DFT results

Calculations on a rutile TiO2 supercell (16 formula units) with 1 Bi and 1 Ta substituting for Ti atoms (most stable of the configurations tested, unstressed, P1 space group) with DD-PBE0 on r²SCAN+rVV10 geometries (remark: not checked against measurements; the rutile cell can't hold a distortion that may lower it) yield a theoretical band gap of 2.22 eV.
With HSE06 on r²SCAN+rVV10 geometries, we obtain for Be and Zr co-doped wurtzite AlN (4.17% and 4.17% of cation sites, respectively) (no applied stress, one quasirandom Al44Be2Zr2N48 supercell, lowest-energy route found for polarity inversion of 48 f.u., path unconstrained) a theoretical band gap (at the transition state) of 4.55 eV.
With HSE06 on r²SCAN+rVV10 geometries, we obtain for the 2D heterojunction of monolayer PtS2 and polar α-In2Se3-structured monolayer Ga2Te3 ((2×2)/(√3×√3)R30° supercell, polar layer strained to match, polarization pointing away from PtS2 on its octahedral side) (remark: not checked against measurements) a theoretical band gap of 0.68 eV.
Calculations on Al-doped antipolar orthorhombic Pbca ZrO2 with 12.5% Al on the cation sites and 3.12% charge-compensating O vacancies on the O sites (epitaxially strained to the (111) plane of the polar phase at 0% biaxial strain, in its own lowest-energy orientation, single Zr28Al4O62 SQS) with r2SCAN (remark: not checked against measurements) yield a theoretical band gap (counting any defect levels) of 3.94 eV.
Calculations on polar orthorhombic Hf0.25Zr0.75O2 (space group 29) with cation-site Y at 6.25% and compensating O vacancies on 1.56% of the O sublattice (0 GPa, Zr23Hf7Y2O63 quasirandom supercell, single configuration) with HSE06 (remark: not checked against measurements) yield a theoretical band gap (counting any defect levels) of 4.98 eV.
With HSE06 on r²SCAN+rVV10 geometries, we obtain for polar orthorhombic Hf0.5Zr0.5O2 (space group 29) with cation-site Sc at 12.5% and compensating O vacancies on 3.12% of the O sublattice (epitaxially strained to the (111) plane of the polar phase at -2% biaxial strain, in its own lowest-energy orientation, single Hf14Zr14Sc4O62 SQS) (remark: not checked against measurements; the best-oriented polar phase is strongly distorted) a theoretical band gap (counting any defect levels) of 5.31 eV.
Calculations on In and Y co-doped wurtzite AlN (12.5% and 12.5% of cation sites, respectively) (no applied stress, one quasirandom Al36In6Y6N48 supercell, lowest-energy route found for polarity inversion of 48 f.u., path unconstrained) with HSE06 on r²SCAN+rVV10 geometries yield a theoretical band gap (at the transition state) of 3.64 eV.
Calculations on beryllium and zirconium co-doped zinc blende AlN, 8.33 at.% Be and 8.33 at.% Zr on the cation sublattice (0 GPa, Al40Be4Zr4N48 quasirandom supercell, single configuration) with HSE06 on r²SCAN+rVV10 geometries (remark: this method missed its lab check) yield a theoretical band gap (counting any defect levels) of 3.62 eV.